Simulation summary

Compound, Space group, Functional, Result
B4AsP3, Cm, MS-B86bl, hole mass (harmonic mean over directions) 0.357 m_e; energy of mixing from BP and BAs in the P63mc structure 13.58 meV/atom
ScBi2SbS6, P1, HSE06 hybrid DFT, calculated smallest direct gap 2.507 eV
BaMg2Au2, I4/mmm, HSE06 hybrid DFT, density of states within about 0.2 eV of the Fermi level 0.409 states/eV per atom; shear modulus (Hill average) 19.15 GPa; Young's modulus (Hill average) 50.32 GPa; elastic constant C11 66.44 GPa; elastic constant C12 34.75 GPa; elastic constant C13 34.08 GPa
In2Sb, P63/mmc, rSCAN, density of states within about 0.4 eV of the Fermi level 0.358 states/eV per atom